Simulation summary

When La2NiO6Pt in P21/c (spins alternating (001) planes) is calculated with DFT-HSE06, the calculated band gap is 3.35 eV.

When CdMg2Te4Zn in P-4m2 is calculated with GLLB-SC, the calculated band gap is 2.57 eV.

We ran AM05 on Ge2NiV2 in C2/m (on the lattice of NiTi2Ge2) and found that its calculated band gap is 0.00 eV.

When Al2CuIr2MnZr2 in P-4m2 is calculated with DFT-r2SCAN, the calculated band gap is 0.00 eV.